Simulation summary

Q: What does rev-vdW-DF2 on r2SCAN+rVV10 geometries give for the reaction Si-O + H2O → Si-OH + H-O of one molecule with one Si-O bond in CaMgSi₂O₆ in the amorphous state (at one 1.7 Å bond picked for a low transition state, with the attacked Si bonded to 5 O, and the leaving O to 2 Si at an angle of 126° to the bond) (remark: not checked against measurements; a learned potential made the glass; other bonds change too; the search is unsure in glasses with a metal)?
A: The energy of the pre-reaction complex relative to the gas-phase molecule and the bare glass is -0.44 eV.